Simulation summary

[r2SCAN meta-GGA] rhombohedral Zr₂Ni₁₄Si₃ (R3̄m, #166): product of resistivity and electron mean free path along the least favourable axis = 17.7 ×10⁻¹⁶ Ω m²
[r2SCAN meta-GGA] monoclinic Rh₂IrS₆ (C2/m, #12): product of resistivity and electron mean free path along the least favourable axis = 75.6 ×10⁻¹⁶ Ω m²
[r2SCAN meta-GGA] monoclinic MnNi₃Ga (C2/c, #15): product of resistivity and electron mean free path along the least favourable axis = 37.5 ×10⁻¹⁶ Ω m²
[r2SCAN meta-GGA] Y4Mg3Zn (P4/mmm): product of resistivity and electron mean free path along the least favourable axis = 20.6 ×10⁻¹⁶ Ω m², transport spin polarization = 16 %
[r2SCAN meta-GGA] hexagonal La₃CoGa₃Sn₂ (P6̄2m, #189): product of resistivity and electron mean free path along the least favourable axis = 34.6 ×10⁻¹⁶ Ω m², transport spin polarization = 43 %
[r2SCAN meta-GGA] Ca6Ga2O (P21/c): product of resistivity and electron mean free path along the least favourable axis = 44.2 ×10⁻¹⁶ Ω m², transport spin polarization = -96 %
[r2SCAN meta-GGA] Ca2IrPt3Si4 (P-4m2): product of resistivity and electron mean free path along the least favourable axis = 111 ×10⁻¹⁶ Ω m²
[r2SCAN meta-GGA] Ta5W2 (R-3m): product of resistivity and electron mean free path along the least favourable axis = 8.73 ×10⁻¹⁶ Ω m²
[r2SCAN+rVV10] monoclinic Nb₂VS₆ (C2/m, #12): product of resistivity and electron mean free path along the least favourable axis = 432 ×10⁻¹⁶ Ω m²
[r2SCAN meta-GGA] La3Zn4In4 (Immm): product of resistivity and electron mean free path along the least favourable axis = 31.4 ×10⁻¹⁶ Ω m², transport spin polarization = 2 %
[r2SCAN meta-GGA] orthorhombic Nb₃WMo₈ (Immm, #71): product of resistivity and electron mean free path along the least favourable axis = 9.01 ×10⁻¹⁶ Ω m²
[r2SCAN meta-GGA] tetragonal PtAu₂ (I4/mmm, #139): product of resistivity and electron mean free path along the least favourable axis = 11.5 ×10⁻¹⁶ Ω m²
[r2SCAN meta-GGA] monoclinic Ca₂Zn₃Ga₂ (C2/m, #12): product of resistivity and electron mean free path along the least favourable axis = 22.4 ×10⁻¹⁶ Ω m²
[r2SCAN meta-GGA] tetragonal VRh₆Zn (P4/mmm, #123): product of resistivity and electron mean free path along the least favourable axis = 8.93 ×10⁻¹⁶ Ω m²
[r2SCAN+rVV10] GaZr4Se8 (R-3m): product of resistivity and electron mean free path along the least favourable axis = 214 ×10⁻¹⁶ Ω m²
[r2SCAN meta-GGA] triclinic Zr₁₃S₂₄ (P1̄, #2): product of resistivity and electron mean free path along the least favourable axis = 267 ×10⁻¹⁶ Ω m²
[r2SCAN meta-GGA] Y2Hf3Zn2 (R3m): product of resistivity and electron mean free path along the least favourable axis = 52.6 ×10⁻¹⁶ Ω m²
[r2SCAN meta-GGA] trigonal Sc₄Ag₃Au₂ (P3̄m1, #164): product of resistivity and electron mean free path along the least favourable axis = 19.5 ×10⁻¹⁶ Ω m²
[r2SCAN meta-GGA] hexagonal HfTaMn₄ (P6̄m2, #187): product of resistivity and electron mean free path along the least favourable axis = 66.3 ×10⁻¹⁶ Ω m²
[r2SCAN meta-GGA] tetragonal La₂Rh₃PdSb₄ (P4̄m2, #115): product of resistivity and electron mean free path along the least favourable axis = 30.0 ×10⁻¹⁶ Ω m²
[r2SCAN+rVV10] monoclinic Tl₃PaPu₂Se₆ (C2/m, #12): product of resistivity and electron mean free path along the least favourable axis = 495 ×10⁻¹⁶ Ω m², transport spin polarization = 100 %
[r2SCAN meta-GGA] orthorhombic HfPd₂Zn (Pmmn, #59): product of resistivity and electron mean free path along the least favourable axis = 14.8 ×10⁻¹⁶ Ω m²
[r2SCAN meta-GGA] o-MAX ScMo₂AlC₂: product of resistivity and electron mean free path along the least favourable axis = 25.7 ×10⁻¹⁶ Ω m²
[r2SCAN meta-GGA] Y3Co4Ge4 (Immm): product of resistivity and electron mean free path along the least favourable axis = 35.6 ×10⁻¹⁶ Ω m², transport spin polarization = 20 %